First-principles data

When orthorhombic CsS(011)/orthorhombic RuP2(001), coincidence cell 2 is calculated with r2SCAN+rVV10 with HSE06 band edges, the valence band step from the substrate to the film is -0.965 eV and the conduction band step from the substrate to the film is 0.693 eV.

When cubic AlAs(110)/cubic Ba2MgWO6(110) is calculated with r2SCAN+rVV10 with HSE06 band edges, the valence band step from the substrate to the film is 2.89 eV and the conduction band step from the substrate to the film is 0.578 eV.

When tetragonal Na2HgO2(001)/hexagonal BN(0001) is calculated with r2SCAN+rVV10 with HSE06 band edges, the valence band step from the substrate to the film is 2.15 eV and the conduction band step from the substrate to the film is -0.578 eV.

We ran r2SCAN+rVV10 with HSE06 band edges on rhombohedral Ba3W2O9(01-12)/cubic InP(110) and found that its valence band step from the substrate to the film is -2.93 eV and its conduction band step from the substrate to the film is 0.611 eV.